First-principles data

- MgPbO2 in P4mm, sheet, 2 layers: rev-vdW-DF2 (remark: doubtful) ionization energy 4.69 eV
- WGeSi in #107, (110) face, d_slab = 13.9 Å: r2SCAN meta-GGA work function 4.33 eV
- C54-titanium disilicide, Mn atom occupying a Ti lattice site, substituted fraction x = 1/12: GGA-PBEsol density of states within about 0.4 eV of the Fermi level 0.353 states/eV per atom
- LiTi3S6 in #164, Zr atom occupying a Ti lattice site (site 2 of 2), substituted fraction x = 1/9: vdW-DF-C09 (remark: doubtful) density of states within about 0.4 eV of the Fermi level 0.343 states/eV per atom